Calculated properties

With PET-MAD (a learned potential), we obtain for Si hopping along Si⁰-Si³⁺-O at a Si(001)/SiO2 interface, model A (entry 1: Si-Si 2.39 Å, Si-O-Si 118°) at +2.7% strain an energy difference for the hop (final minus initial) of 1.37 eV and a migration energy of 1.37 eV.
With r2SCAN (CP2K, relaxed, test path: True), we obtain for the Si(110)/SiO2 interface (model C) with an atom of bismuth migrating along Si³⁺–O–Si⁴⁺ (bridge 5, bridging angle 132°) an energy difference for the hop (final minus initial) of 0.0627 eV and a migration energy of 0.642 eV.
With r2SCAN (CP2K, on a learned potential's structure, mesh: 2), we obtain for oxygen migration via Si³⁺–Si³⁺–O in model B of the Si(001)/SiO2 interface (entry 1, d(Si–Si) = 2.26 Å, ∠Si–O–Si = 123°) at a strain of -5.0% an energy difference for the hop (final minus initial) of 6.39 eV and a migration energy of 6.93 eV.
Calculations on the S hop along Si2+–O–Si4+ (Si(001)/SiO2 interface, model A, crossing 15, θ(Si–O–Si) = 142°) with r2SCAN (CP2K, relaxed) yield an energy difference for the hop (final minus initial) of 0.409 eV and a migration energy of 0.911 eV.
Calculations on boron diffusion via the Si⁰–Si²⁺–O pathway at a rough SiO2/Si(001) interface (entry 27: d(Si–Si) = 2.45 Å, ∠Si–O–Si = 142°) with PET-MAD (a learned potential) yield an energy difference for the hop (final minus initial) of -0.00891 eV and a migration energy of 2.65 eV.
Calculations on a single Ge hop via Si⁰-Si²⁺-O (Si(001)/SiO2 interface, model A, entry no. 3, r(Si-Si) = 2.40 Å, θ(Si-O-Si) = 126°, strain ε = +1.0%) with PET-MAD (a learned potential) yield an energy difference for the hop (final minus initial) of -0.0603 eV and a migration energy of 1.00 eV.
With PET-MAD (a learned potential), we obtain for C migration along the Si⁰–Si²⁺–O path at the Si(001)/SiO2 interface (model A, entry 66, Si–Si distance 2.33 Å, Si–O–Si angle 161°) an energy difference for the hop (final minus initial) of 3.16 eV and a migration energy of 3.16 eV.
Calculations on the oxygen diffusion step around site 5 (Si–O–Si = 131° and 146°) of (001)Si/SiO2 interface model A at a strain of +7.0%, following CH2–Si(IV)–CH2 with both CH2 units on O sites with PET-MAD (a learned potential) yield an energy difference for the hop (final minus initial) of 0.829 eV and a migration energy of 3.08 eV.